Simulation summary

## FeSi-type RuSi [P213], (111) surface, ending in Ru over 3 Si and, on the other side, ending in Si over 3 Ru
DFT (r2SCAN) results
mean E_surf: 2.46 J/m2
mean surface stress (fxx + fyy)/2 (tension positive): 1.6 N/m

## Ca2RhPtZn [Imm2], (011) surface, ending in Pt over Ca and, on the other side, ending in Zn over Rh
DFT (r2SCAN) results
mean E_surf: 1.09 J/m2
mean surface stress (fxx + fyy)/2 (tension positive): 0.5 N/m

## CuNiHfSi₂(001) slab [I4̄m2], outermost layer Si, subsurface Hf and, on the other side, outermost layer NiCu, subsurface Si
DFT (r2SCAN) results
mean E_surf: 2.32 J/m2
mean surface stress (fxx + fyy)/2 (tension positive): 2.4 N/m

## FeTi₅Sb₂(110) slab [I4/mcm], outermost layer Ti₂Sb₂, subsurface 2 Ti and, on the other side, outermost layer 2 Ti, subsurface Sb
DFT (r2SCAN) results
mean E_surf: 1.37 J/m2
mean surface stress (fxx + fyy)/2 (tension positive): 0.6 N/m

## Ru₂SrSiP(001) slab [I4mm], outermost layer a half-occupied layer of Sr, subsurface P and, on the other side, outermost layer a half-occupied layer of Sr, subsurface Si
DFT (r2SCAN) results
mean E_surf: 0.97 J/m2
mean surface stress (fxx + fyy)/2 (tension positive): 0.3 N/m

## AlMnRu₂(100) slab [Fm3̄m], outermost layer 2 Ru, subsurface MnAl and, on the other side, outermost layer MnAl, subsurface 2 Ru
DFT (r2SCAN) results
mean E_surf: 2.75 J/m2
mean surface stress (fxx + fyy)/2 (tension positive): 1.0 N/m

## Sn₁₃Rh₄La₃(100) slab [Pm3̄n], outermost layer a half-occupied layer of Sn, subsurface 2 Sn and LaRh₄ and, on the other side, outermost layer a half-occupied layer of Sn, subsurface La₂Sn₅
DFT (r2SCAN) results
mean E_surf: 0.92 J/m2
mean surface stress (fxx + fyy)/2 (tension positive): 1.6 N/m

## rock-salt HoSe [Fm-3m], (111) surface, ending in Se over Ho and, on the other side, ending in Ho over Se
DFT (r2SCAN) results
mean E_surf: 1.04 J/m2
mean surface stress (fxx + fyy)/2 (tension positive): 0.8 N/m

## Sn₃PbTe₄(100) slab [Pm3̄m], outermost layer Sn₂Te₂, subsurface PbSnTe₂ and, on the other side, outermost layer PbSnTe₂, subsurface Sn₂Te₂
r2SCAN+rVV10 results
mean E_surf: 0.34 J/m2
mean surface stress (fxx + fyy)/2 (tension positive): -0.1 N/m

## tetragonal Ta₅Si₃(101) slab, outermost layer a half-occupied layer of Ta, subsurface Si
DFT (r2SCAN) results
mean E_surf: 2.80 J/m2
mean surface stress (fxx + fyy)/2 (tension positive): 2.6 N/m

## Ca2Mn3CuGe4 [P-4m2], (100) surface, ending in CaMnCuGe2 over CaMn2Ge2 and, on the other side, ending in CaMn2Ge2 over CaMnCuGe2
DFT (r2SCAN) results
mean E_surf: 1.30 J/m2
mean surface stress (fxx + fyy)/2 (tension positive): 0.3 N/m

## HgGaSbTe [R3m], (0001) surface, ending in half a plane of Hg over Sb and, on the other side, ending in half a plane of Hg over Te
r2SCAN+rVV10 results
mean E_surf: 0.61 J/m2
mean surface stress (fxx + fyy)/2 (tension positive): 0.9 N/m

## Ag2HgSnSe2S2 [Fmm2], (111) surface, ending in half a plane of Hg over S and, on the other side, ending in half a plane of Hg over Se
r2SCAN+rVV10 results
mean E_surf: 0.41 J/m2
mean surface stress (fxx + fyy)/2 (tension positive): 0.0 N/m

## Al₅Pd₃La₂(110) slab [Ibam], outermost layer a half-occupied layer of La, subsurface Pd and, on the other side, outermost layer a half-occupied layer of La, subsurface PdAl
DFT (r2SCAN) results
mean E_surf: 1.40 J/m2
mean surface stress (fxx + fyy)/2 (tension positive): 0.7 N/m

## MnCoGa [I4mm], (101) surface, ending in half a plane of Mn over Co and, on the other side, ending in half a plane of Mn over Ga
DFT (r2SCAN) results
mean E_surf: 1.99 J/m2
mean surface stress (fxx + fyy)/2 (tension positive): 2.0 N/m

## ZnCu₂Zr(111) slab [Fm3̄m], outermost layer Cu, subsurface Zn and, on the other side, outermost layer Zr, subsurface Cu
DFT (r2SCAN) results
mean E_surf: 1.94 J/m2
mean surface stress (fxx + fyy)/2 (tension positive): 3.1 N/m

## GaFe₃Ge₂(101̄1) slab [P6/mmm], outermost layer Ge, subsurface FeGa and, on the other side, outermost layer 2 Fe, subsurface Ge
DFT (r2SCAN) results
mean E_surf: 1.80 J/m2
mean surface stress (fxx + fyy)/2 (tension positive): 1.0 N/m

## IrSr₄O₆(101̄1) slab [R3̄c], outermost layer O, subsurface 2 Sr and, on the other side, outermost layer Sr, subsurface 2 O
DFT (r2SCAN) results
mean E_surf: 1.18 J/m2
mean surface stress (fxx + fyy)/2 (tension positive): 0.4 N/m

## AlInP₂(001) slab [I4̄2d], outermost layer a half-occupied layer of InAl, subsurface 2 P
DFT (r2SCAN) results
mean E_surf: 1.23 J/m2
onset of empty surface states below the bulk CB edge: 0.50 eV
mean surface stress (fxx + fyy)/2 (tension positive): 0.0 N/m

## η-Fe₃Nb₃N(110) slab [Fd3̄m], outermost layer Nb₂Fe₃N, subsurface Fe and, on the other side, outermost layer Fe, subsurface 2 Nb
DFT (r2SCAN) results
mean E_surf: 2.67 J/m2
mean surface stress (fxx + fyy)/2 (tension positive): 1.9 N/m

## Sr4V3O10 [I4/mmm], (101) surface, ending in O over Sr, O, Sr and O and, on the other side, ending in Sr over O, Sr and O
DFT (r2SCAN) results
mean E_surf: 1.27 J/m2
mean surface stress (fxx + fyy)/2 (tension positive): 1.2 N/m

## AlGa₃Pt₄Ca₂(001) slab [P4̄m2], outermost layer Ga, subsurface 2 Pt and, on the other side, outermost layer Ca, subsurface Pt
DFT (r2SCAN) results
mean E_surf: 1.16 J/m2
mean surface stress (fxx + fyy)/2 (tension positive): 0.3 N/m

## GaFeNi₂(100) slab [Fm3̄m], outermost layer 2 Ni, subsurface FeGa and, on the other side, outermost layer FeGa, subsurface 2 Ni
DFT (r2SCAN) results
mean E_surf: 2.25 J/m2
mean surface stress (fxx + fyy)/2 (tension positive): 3.3 N/m

## CoGdSi₃(101) slab [I4mm], outermost layer Si, subsurface Si and Co and, on the other side, outermost layer Gd, subsurface Si
DFT (r2SCAN) results
mean E_surf: 1.55 J/m2
mean surface stress (fxx + fyy)/2 (tension positive): 1.7 N/m

## Zr5Al4 [P63/mcm], (10-11) surface, ending in Al over Zr and Al and, on the other side, ending in Zr over Al
DFT (r2SCAN) results
mean E_surf: 1.88 J/m2
mean surface stress (fxx + fyy)/2 (tension positive): 2.2 N/m

## eta-carbide-type Fe₃W₃N(110) slab, outermost layer a half-occupied layer of Fe, subsurface 2 W and, on the other side, outermost layer a half-occupied layer of Fe, subsurface W₂Fe₃N
DFT (r2SCAN) results
mean E_surf: 2.80 J/m2
mean surface stress (fxx + fyy)/2 (tension positive): 2.5 N/m

## SrBaTeSe(213̄4) slab [R3m], outermost layer SrBaTeSe, subsurface SrBaTeSe
r2SCAN+rVV10 results
mean E_surf: 0.62 J/m2
mean surface stress (fxx + fyy)/2 (tension positive): 0.4 N/m

## PtSi₃P₂(203̄) slab [P1], outermost layer 0.5 Si (out of PtSi₂P), subsurface SiP and, on the other side, outermost layer PtSi₁.₅P (out of PtSi₂P), subsurface SiP
DFT (r2SCAN) results
mean E_surf: 1.57 J/m2
mean surface stress (fxx + fyy)/2 (tension positive): 0.4 N/m

## MnSc2S4 [Fd-3m], (100) surface, ending in half a plane of Mn over Sc2S4
DFT (r2SCAN) results
mean E_surf: 0.62 J/m2
filled surface-state level above Ev: 0.19 eV
mean surface stress (fxx + fyy)/2 (tension positive): 1.3 N/m

## Cr₅B₂P(101) slab [I4/mcm], outermost layer P, subsurface Cr and, on the other side, outermost layer Cr, subsurface B
DFT (r2SCAN) results
mean E_surf: 2.75 J/m2
mean surface stress (fxx + fyy)/2 (tension positive): 0.8 N/m

## Sn₂Be₂As₃P(001) slab [C2], outermost layer As, subsurface Sn and, on the other side, outermost layer Sn, subsurface As
DFT (r2SCAN) results
mean E_surf: 1.17 J/m2
mean surface stress (fxx + fyy)/2 (tension positive): 1.5 N/m

## VBeLa₃S₇(112̄0) slab [P6₃], outermost layer LaS₂, subsurface a half-occupied layer of S and La and, on the other side, outermost layer a half-occupied layer of S, subsurface La
DFT (r2SCAN) results
mean E_surf: 0.70 J/m2
mean surface stress (fxx + fyy)/2 (tension positive): 0.2 N/m